When the rutile phase of TiO₂ ((100) film at -2% biaxial strain, space group Pnnm, the ideal rutile cell's axes, single domain at 0 K and fixed strain) is calculated with r2SCAN+rVV10 with PBEsol's Born charges and ε∞ (remark: this method missed its lab check; undoped rutile TiO2 comes out much too soft), the relative permittivity normal to the film between −1 and +1 MV/cm is 187, the out-of-plane ΔP at 1 MV/cm is 16.43 μC cm⁻² and the stored energy density at an out-of-plane field of 1 MV/cm is 7.68 J/cm³.

We ran r2SCAN+rVV10 with PBEsol's Born charges and ε∞ on the Ruddlesden-Popper phase Sr₂TiO₄ with 2 Ca substituted for Sr in a cell of 4 formula units (lowest arrangement found, stress-free, space group Cm, the ideal Ruddlesden-Popper cell's axes a ≤ b, single domain at 0 K and fixed strain) (remark: this method missed its lab check; its symmetry isn't settled) and found that its large-signal permittivity along b over ±1 MV/cm is 76.0, its induced polarization ΔP_b at 1 MV/cm (E ∥ b, polarity with the weaker response) is 6.05 μC cm⁻², its W_st (1 MV/cm, E ∥ b, stiffer sense) is 2.91 J/cm³, its P(1 MV/cm) − P(0) along the softer sense of b is 7.22 μC cm⁻² and its W_st (1 MV/cm, E ∥ b, softer sense) is 2.95 J/cm³.

We ran r2SCAN+rVV10 with PBEsol's Born charges and ε∞ on Al-doped rutile TiO₂ with 2 Al replacing Ti and 1 O vacancy per 16 formula units (lowest arrangement found, (101) film at -2% biaxial strain, space group P1, the ideal rutile cell's axes, single domain at 0 K and fixed strain) (remark: this method missed its lab check; the rutile cell can't hold a distortion that may lower it; for one orientation of the dopants; the cell is polar, so this may be a frozen ferroelectric's response; undoped rutile TiO2 comes out much too soft) and found that its relative permittivity normal to the film between −1 and +1 MV/cm is 166, its electric-field-induced polarisation at 1 MV/cm along the stiffer of the two film-normal directions is 13.45 μC cm⁻² and its energy density ∫E dP on charging to 1 MV/cm in the stiffer of the two out-of-plane directions is 5.72 J/cm³.

We ran DFT-LDA on an anatase TiO₂ supercell of 8 formula units with 2 Ti replaced by Mg and 2 O vacancies (lowest arrangement found, stress-free, space group P21, the ideal anatase cell's axes a ≤ b, single domain at 0 K and fixed strain) (remark: the same calculation in r2SCAN+rVV10 missed its lab check; the anatase cell is probably only metastable; the anatase cell is partly reconstructed) and found that its differential permittivity along c averaged over fields from −1 to +1 MV/cm is 21.8, its P_ind (1 MV/cm, c axis, stiffer polarity) is 1.84 μC cm⁻², its volumetric energy density stored at a c-axis bias of 1 MV/cm of the stiffer polarity is 0.91 J/cm³, its ΔP_c at 1 MV/cm (E ∥ c, softer sense) is 1.84 μC cm⁻² and its energy stored per unit volume at 1 MV/cm with the field along c in the more easily polarised sense is 0.92 J/cm³.

We ran DFT (PBEsol) on perovskite CaTiO3 ((001) film at +1% biaxial strain, space group P1, pseudocubic axes a ≤ b, single domain at 0 K and fixed strain) (remark: the same calculation in r2SCAN+rVV10 missed its lab check; functionals disagree on how polar it is; the cell is polar, so this may be a frozen ferroelectric's response; r2SCAN+rVV10 overestimates undoped CaTiO3's permittivity) and found that its relative permittivity normal to the film between −1 and +1 MV/cm is 140, its electric-field-induced polarisation at 1 MV/cm along the stiffer of the two film-normal directions is 11.64 μC cm⁻² and its energy density ∫E dP on charging to 1 MV/cm in the stiffer of the two out-of-plane directions is 5.23 J/cm³.

When rutile TiO₂–GeO₂ with (100) superlattice ordering (2 and 1 cation planes in turn, stress-free, space group Pnnm, the ideal rutile cell's axes, single domain at 0 K and fixed strain) is calculated with DFT-LDA (remark: the same calculation in r2SCAN+rVV10 missed its lab check; undoped rutile TiO2 comes out much too soft), the relative permittivity perpendicular to the layers, evaluated between ±1 MV/cm is 34.9, the ΔP_⊥ at an out-of-plane field of 1 MV/cm is 3.00 μC cm⁻² and the dielectric energy density under a field of 1 MV/cm applied normal to the layers is 1.49 J/cm³.

When rutile-type TiO₂ with 1 La and 1 P substituted on the Ti sublattice per 8-formula-unit cell (lowest arrangement found, stress-free, space group P1, the ideal rutile cell's axes a ≤ b, single domain at 0 K and fixed strain) is calculated with r2SCAN+rVV10 with PBEsol's Born charges and ε∞ (remark: this method missed its lab check; the rutile cell is partly reconstructed; undoped rutile TiO2 comes out much too soft), the differential permittivity along c averaged over fields from −1 to +1 MV/cm is 28.2, the P_c(E_c = 1 MV/cm) − P_c(0) for a field along c is 2.41 μC cm⁻² and the c-axis energy storage density (ESD) at 1 MV/cm is 1.20 J/cm³.

When perovskite-structured DyAlO₃ (stress-free, space group Pnma, pseudocubic axes a ≤ b ≤ c, single domain at 0 K and fixed strain) is calculated with DFT-LDA (remark: not checked against measurements), the differential permittivity along c averaged over fields from −1 to +1 MV/cm is 16.0, the P_c(E_c = 1 MV/cm) − P_c(0) for a field along c is 1.33 μC cm⁻² and the c-axis energy storage density (ESD) at 1 MV/cm is 0.66 J/cm³.

We ran DFT (PBEsol) on perovskite CaTiO3 with 1 La for Ca and 1 Ga for Ti in 8 formula units (one quasi-random cell, stress-free, space group P1, pseudocubic axes a ≤ b ≤ c, single domain at 0 K and fixed strain) (remark: the same calculation in r2SCAN+rVV10 missed its lab check; the cell is polar, so this may be a frozen ferroelectric's response; r2SCAN+rVV10 overestimates undoped CaTiO3's permittivity) and found that its large-signal permittivity along b over ±1 MV/cm is 138, its induced polarization ΔP_b at 1 MV/cm (E ∥ b, polarity with the weaker response) is 9.23 μC cm⁻², its W_st (1 MV/cm, E ∥ b, stiffer sense) is 3.98 J/cm³, its P(1 MV/cm) − P(0) along the softer sense of b is 15.00 μC cm⁻² and its W_st (1 MV/cm, E ∥ b, softer sense) is 5.38 J/cm³.

We ran DFT-LDA on perovskite SrHfO3 with 6 Ca for Sr in 8 formula units (one quasi-random cell, stress-free, space group P21/m, pseudocubic axes a ≤ b ≤ c, single domain at 0 K and fixed strain) (remark: not checked against measurements) and found that its dielectric constant along a between fields of ±1 MV/cm is 35.4, its induced polarization P_ind (1 MV/cm, E ∥ a) is 3.05 μC cm⁻² and its energy-storage density W at E = 1 MV/cm (E ∥ a) is 1.52 J/cm³.

We ran DFT-LDA on the rutile phase of TiO₂ ((100) film strained 50% of the way to the lattice of RuO2, space group Pnn2, the ideal rutile cell's axes, single domain at 0 K and fixed strain) (remark: the same calculation in r2SCAN+rVV10 missed its lab check; functionals disagree on how polar it is; the cell is polar, so this may be a frozen ferroelectric's response; undoped rutile TiO2 comes out much too soft) and found that its relative permittivity normal to the film between −1 and +1 MV/cm is 258, its out-of-plane ΔP at 1 MV/cm is 22.77 μC cm⁻² and its stored energy density at an out-of-plane field of 1 MV/cm is 9.89 J/cm³.

When a perovskite cell of 8 BaTiO₃ units with 1 of its titanium atoms replaced by tin (stress-free, space group R3m, pseudocubic axes a ≤ b ≤ c, single domain at 0 K and fixed strain) is calculated with DFT (PBEsol) (remark: the same calculation in r2SCAN+rVV10 missed its lab check; the cell is polar, so this may be a frozen ferroelectric's response), the differential permittivity along c averaged over fields from −1 to +1 MV/cm is 46.9, the P_ind (1 MV/cm, c axis, stiffer polarity) is 3.43 μC cm⁻², the volumetric energy density stored at a c-axis bias of 1 MV/cm of the stiffer polarity is 1.66 J/cm³, the ΔP_c at 1 MV/cm (E ∥ c, softer sense) is 4.70 μC cm⁻² and the energy stored per unit volume at 1 MV/cm with the field along c in the more easily polarised sense is 2.54 J/cm³.

When Sr₂HfO₄ in the Ruddlesden-Popper structure (stress-free, space group P42/ncm, the ideal Ruddlesden-Popper cell's axes a ≤ b, single domain at 0 K and fixed strain) is calculated with r2SCAN+rVV10 with PBEsol's Born charges and ε∞ (remark: not checked against measurements), the large-signal permittivity along b over ±1 MV/cm is 22.3, the b-axis polarization induced by an electric field of 1 MV/cm is 1.88 μC cm⁻² and the dielectric energy density at an applied field of 1 MV/cm in the b direction is 0.94 J/cm³.

We ran DFT (PBEsol) on Ga/P co-substituted anatase TiO₂ with 1 Ga and 1 P on the Ti sublattice per 16 f.u. (lowest arrangement found, stress-free, space group P1, the ideal anatase cell's axes a ≤ b, single domain at 0 K and fixed strain) (remark: the same calculation in r2SCAN+rVV10 missed its lab check; the cell is polar, so this may be a frozen ferroelectric's response) and found that its large-signal permittivity along b over ±1 MV/cm is 52.0, its induced polarization ΔP_b at 1 MV/cm (E ∥ b, polarity with the weaker response) is 4.50 μC cm⁻², its W_st (1 MV/cm, E ∥ b, stiffer sense) is 2.23 J/cm³, its P(1 MV/cm) − P(0) along the softer sense of b is 4.54 μC cm⁻² and its W_st (1 MV/cm, E ∥ b, softer sense) is 2.25 J/cm³.

We ran DFT-LDA on germanium-alloyed rutile TiO₂ containing 1 Ge in place of Ti per 8 formula units ((110) film at +2% biaxial strain, space group Cm, the ideal rutile cell's axes a ≤ b, single domain at 0 K and fixed strain) (remark: the same calculation in r2SCAN+rVV10 missed its lab check; functionals disagree on whether it's polar; for one orientation of the dopants; the soft mode is very sensitive to the pseudopotentials; the cell is polar, so this may be a frozen ferroelectric's response; undoped rutile TiO2 comes out much too soft) and found that its relative permittivity normal to the film between −1 and +1 MV/cm is 123, its out-of-plane ΔP at 1 MV/cm is 10.80 μC cm⁻² and its stored energy density at an out-of-plane field of 1 MV/cm is 4.91 J/cm³.

We ran DFT (PBEsol) on Sc/Ta co-substituted anatase TiO₂ with 1 Sc and 1 Ta on the Ti sublattice per 16 f.u. (lowest arrangement found, stress-free, space group Pmm2, the ideal anatase cell's axes a ≤ b, single domain at 0 K and fixed strain) (remark: the same calculation in r2SCAN+rVV10 missed its lab check) and found that its dielectric constant along a between fields of ±1 MV/cm is 72.7, its induced polarization P_ind (1 MV/cm, E ∥ a) is 6.35 μC cm⁻² and its energy-storage density W at E = 1 MV/cm (E ∥ a) is 2.97 J/cm³.